Computed values

Crystal & Space group & System & Method & Remark & Result \\
\hline
La2Al4SnSi3 & Amm2 & - & r²SCAN & - & incompressibility 73 GPa \\
Nb2O5 & P-1 & Co substituting for Nb, 1 in 8 & r²SCAN & - & lattice parameter along the a axis 3.791 angstrom; b-axis lattice constant 3.973 angstrom; length of lattice vector c 6.682 angstrom; mean dopant–neighbour distance over the 6 closest atoms 1.913 angstrom; relative variation of the volume per atom -1.724 % \\
Ca₅Ag & #123 & (101) face, 11.0 Å film & HSE06 & - & work function Φ 2.78 eV \\
Mo₆CoPt & #123 & neutral V_Co, 32-atom cell & BEEF-vdW & - & density of states within about 0.4 eV of the Fermi energy 1.003 states/eV per atom; electron spin polarization in an energy window around EF -8.49 %; net spin magnetic moment per cell 2.801 μB; largest local magnetic moment (spin contribution) 0.942 μB \\
Ca₂AgCu₂ & #15 & (010) face, 8.4 Å film & r2SCAN+D3(BJ) & - & calculated band gap 0.00 eV \\
Sr₂CaRuO₆ & #225 & - & PBEsol & not the ground state & elastic constant C44 16.12 GPa; max. Γ phonon freq. (computed cell) 801.3 cm^-1; largest local magnetic moment (spin contribution) 1.002 μB; VRH Poisson's ratio 0.367; polycrystalline longitudinal sound velocity 5.862 km/s; transverse elastic wave velocity in the polycrystal 2.690 km/s \\
Hf₂Zr₃N₄ & #164 & (101̄1) face, 10.9 Å film & TM & - & work function Φ 3.46 eV \\
VAu3 & P63/mmc & (0001) surface, 6.9 Å film & CHGNet 0.3.0 (machine-learned potential) & not the ground state & surface energy 0.40 J m-2 \\
Ca3Ni4Si4N3 & I4/mmm & Al substituting for Si (site 1 of 2), 12.5% Al & r²SCAN & - & lattice parameter along the a axis 3.622 angstrom; length of lattice vector c 29.72 angstrom; average distance from the dopant site to its nearest neighbor 1.784 angstrom; relative variation of the volume per atom 0.946 % \\
Co₂Hf₃Si₄ & #12 & - & rMS-RPBEl & doubtful: it includes the strain energy of another functional's geometry & ΔHf -0.72 eV atom⁻¹ \\
SrPt₃Al₂ & #191 & In_Al, 1 in 12 & r²SCAN & - & lattice parameter along the a axis 5.715 angstrom; length of lattice vector c 3.923 angstrom; mean dopant–neighbour distance over the 6 closest atoms 2.679 angstrom; relative variation of the volume per atom 1.370 % \\
Nb₃CN₂ & #189 & (101̄0) face, 4.4 Å film & r²SCAN & - & mean nearest-neighbor separation 2.115 angstrom; slab thickness between the outermost nuclei 2.783 angstrom; closest atom–atom distance 2.073 angstrom \\
Y₂TeS & #194 & (112̄0) face, 4.0 Å film & r2SCAN+SOC & - & work function Φ 3.54 eV \\
L12 CrPt3 & Pm-3m & Co substituting for Cr, 1 in 8 & HSE12s & - & density of states within about 0.4 eV of the Fermi energy 0.705 states/eV per atom; electron spin polarization in an energy window around EF 14.99 %; largest local magnetic moment (spin contribution) 3.611 μB \\
Cd₂SiGeP₃As & #1 & - & HSE06 & - & average distance between Ge and its 4 nearest neighbours 2.360 angstrom \\
UFeAs₂ & #129 & - & TASK & doubtful & density of states within about 0.4 eV of the Fermi energy 0.550 states/eV per atom; electron spin polarization in an energy window around EF -64.97 %; largest local magnetic moment (spin contribution) 2.581 μB \\
Sb₂Se₂Te & #166 & Pd_Sb, 1 in 14 & HSE06 & doubtful: it includes the strain energy of another functional's geometry & substitution energy E_sub 0.42 eV \\
RbSb2 & C2/m & (110) surface, 8.0 Å film & HISS & - & valence band maximum below the vacuum level 3.50 eV \\
Zr₃Ge₂ & #127 & Hf_Zr (6-fold site), 8.33% Hf & PBEsol & - & density of states within about 0.4 eV of the Fermi energy 0.700 states/eV per atom \\
Pt₂PdNi₆ & #136 & (100) face, 7.7 Å film & optPBE-vdW & doubtful: it includes the strain energy of another functional's geometry & surface energy 2.22 J m-2 \\
Fe₂Co₃Pd₃ & #156 & Li_Pd (next to 6 Co and 6 Pd), 16.7% Li & HSE06 & - & density of states within about 0.4 eV of the Fermi energy 0.352 states/eV per atom; electron spin polarization in an energy window around EF -37.07 %; net spin magnetic moment per cell 26.34 μB; largest local magnetic moment (spin contribution) 3.372 μB \\
CsKMnCl₄Br₂ & #119 & - & HSE06 & - & magnetic moment per atom 0.33 Bohr magnetons per atom \\
Ga₃Al₅As₆Sb₂ & #160 & - & r²SCAN & - & ΔHf -0.45 eV atom⁻¹ \\
HfZrS6 & Pm & - & rev-vdW-DF2 & - & incompressibility 43 GPa \\